compound	space group	method	result
NbOBr2	C2	rVV10	formation enthalpy -1.85 eV per atom
Sc$_{2}$SbSe	R$\bar{3}$m	mBEEF	computed bandgap energy 0.00 eV